Calculated properties

A cerium-on-gadolinium substitution in A-Gd2O3 (1 in 12) was studied in GGA-PBEsol, where its lattice parameter a equals 3.713 Å, its length of lattice vector c equals 5.846 Å, its average of the 7 shortest interatomic distances from the doping site equals 2.420 Å and its ΔV_atom/V_atom equals 0.779 %.
Hf substituting for Sn in TiSnSe4 (P-3m1) (1 in 8) was studied in r2SCAN+D3(BJ), where its lattice parameter a equals 3.694 Å, its length of lattice vector c equals 24.53 Å, its average of the 6 shortest interatomic distances from the doping site equals 2.663 Å and its ΔV_atom/V_atom equals -0.164 %.
Within r²SCAN, Zn2SnSiO6 (C2) is found to have a lattice parameter a of 10.11 Å, a unit-cell parameter b of 9.725 Å and a length of lattice vector c of 5.563 Å.
A tungsten-on-indium substitution in 3R-CuInO2 (1 in 7) was studied in r²SCAN, where its lattice parameter a equals 3.323 Å, its length of lattice vector c equals 17.25 Å, its average of the 6 shortest interatomic distances from the doping site equals 2.117 Å and its ΔV_atom/V_atom equals -0.084 %.